First-principles data

a-Si3N4 (NH2 areal density = 4.3 nm⁻², NH areal density = 4.3 nm⁻²), etch step (*N)3Si(NH2) + HF(g) → (*N)2SiF(NH2) + *NH (HF breaking the Si-N back bond, with a neighbouring group of the surface as the proton's relay), at the Si that starts bonded to N at 1.73, N at 1.73, N at 1.79 and N at 1.79 Å, whose 1.79 Å bond breaks, 1.16 nm² cell
functional: HSE06-D3(BJ)//r²SCAN+rVV10
remark: r2SCAN+rVV10 missed its lab check on barriers; a higher saddle may lie on the way; its edge-sharing tetrahedra may be unusually reactive; one patch of a glass that a learned potential made; one site of one small amorphous model; the surface is metastable, as it has a lower form
activation barrier (from the adsorbed state): 1.53 eV
transition-state energy (relative to the separated reactants): 0.59 eV
reverse barrier: 2.57 eV

AlN(0001), with NH2 on three in four of the top Al atoms and NH3 on the rest, reaction N-H* + Mo(NMe2)4 → N-Mo(NMe2)3* + HNMe2 (Mo(NMe2)4 = tetrakis(dimethylamido)molybdenum), 1.00 nm² cell
functional: r²SCAN+rVV10
remark: this method missed its lab check on barriers; a lower path may exist; crowded by its periodic images; its electronic state is in doubt; the polar slab has an unscreened field
activation barrier (from the adsorbed state): 1.49 eV
transition-state energy (relative to the separated reactants): 0.82 eV

otherwise H-covered (11-20) surface of 4H-SiC, reaction SiH3Cl(g) → SiH3* + Cl* (dissociative adsorption; SiH3 goes to the C atom and Cl to the Si atom) at two bonded surface atoms (bare Si and bare C), 1.07 nm² cell
functional: r²SCAN+rVV10
remark: this method missed its lab check on barriers; no saddle was found; the barrier from the intact adsorbed state is unknown
activation barrier (from the start of the path): 0.00 eV

H-terminated Si(001)-(2×1) except at the reaction site, reaction SiHCl3(g) → SiCl3* + H* (dissociative adsorption) at the two atoms of one dimer (bare Si and bare Si), 2.36 nm² cell
functional: rev-vdW-DF2//r²SCAN+rVV10
remark: r2SCAN+rVV10 missed its lab check on barriers
activation barrier (from the adsorbed state): 0.36 eV
transition-state energy (relative to the separated reactants): -0.01 eV
reverse barrier: 2.38 eV
overall barrier (largest rise from any state to a later one): 0.36 eV